DFT results

dissociative ionization of gaseous BFCl2 into BFCl + Cl⁺ + 2 e⁻ by electron impact was studied in CCSD(T)//ωB97X-D3(BJ) (remark: not checked against measurements), where its reaction threshold energy from thermochemistry at 0 K equals 18.03 eV.

the gas-phase dissociative electron attachment e⁻ + FeCp(OH) → FeCp + OH⁻ was studied in B2GP-PLYP-D3(BJ)//ωB97X-D3(BJ) (remark: not checked against measurements; a ground state's spin is unsure), where its reaction threshold energy from thermochemistry at 0 K equals 2.74 eV.